{"formula": "Ca3CrN3", "sg": "Cmcm, No. 63", "case": "neutral N vacancy (site 2 of 2), supercell size: 28 atoms", "xc": "GGA-PBEsol", "density of states within about 0.4 eV of the Fermi level [states/eV per atom]": 0.498, "spin polarisation near the Fermi level [%]": 13.23, "net spin moment of the cell [μB]": 3.328}
{"formula": "MoReS2Te2", "sg": "P3m1", "case": "Bi substituting for Re (site 1 of 2), 1 in 6", "xc": "r2SCAN+D3(BJ)", "density of states within about 0.4 eV of the Fermi level [states/eV per atom]": 0.393}
{"formula": "TiRuGe", "sg": "Pnma, No. 62", "case": "As substitutional on Ge, 1 in every 8 substituted", "xc": "r2SCAN+SOC", "density of states within about 0.4 eV of the Fermi level [states/eV per atom]": 0.488}
{"formula": "NbCo3Ni3Al", "sg": "Amm2, No. 38", "case": "Sn substitutional on Al, 1 in every 4 substituted", "xc": "HISS", "remark": "doubtful: the cell isn't fully relaxed", "density of states within about 0.4 eV of the Fermi level [states/eV per atom]": 0.291, "spin polarisation near the Fermi level [%]": -12.50, "net spin moment of the cell [μB]": 20.36, "largest spin moment on one atom [μB]": 2.214}